Compound	Symmetry	System	Functional	Remark	Result
Sc2Ge	P4/nmm, No. 129	-	r2SCAN	-	mass density 4.362 g/cc; mean distance to the closest neighbouring atom 2.824 angstrom; lattice parameter a 4.073 angstrom; c-axis lattice parameter 7.461 angstrom; avg. 1NN shell distance (Sc site) 2.892 angstrom
MgYPdCu	F-43m, No. 216	-	SevenNet-l3i5 (machine-learned potential)	-	Voigt–Reuss–Hill shear modulus 16.06 GPa; E_Hill 45.05 GPa; elastic stiffness c11 98.87 GPa; elastic stiffness c12 66.29 GPa; elastic stiffness c44 15.90 GPa; isotropic Poisson ratio (VRH) 0.403
Ca2ZnO3	Immm	on the lattice of Sr2ZnO3	BEEF-vdW	-	lowest zone-center optical phonon frequency (negative if imaginary) -167.3 1/cm
AgAlSe2	P3m1	+1.5% uniaxial strain along [1-100], other dimensions held	HSE06	-	mean distance to the closest neighbouring atom 2.553 angstrom; shortest bond length from Se to its first coordination sphere 2.522 angstrom; distance from selenium to the furthest atom in its first coordination sphere 2.833 angstrom
TaHfMoP3	R3	-	PET-OMAD-S (machine-learned potential)	-	enthalpy of formation -1.01 eV/atom
Ba2GaNbO6	Fm-3m, No. 225	-	rMGGAC	doubtful	hole eff. mass (directional harmonic avg.) 1.313 mₑ
Sc3Ru2Tl	P4/mmm, No. 123	-	PET-OMAD-S (machine-learned potential)	-	lowest zone-center optical phonon frequency (negative if imaginary) 66.69 1/cm
Cs2HfF6	P-3m1, No. 164	-	DD-r²SCANH	-	theoretical energy gap 12.72 eV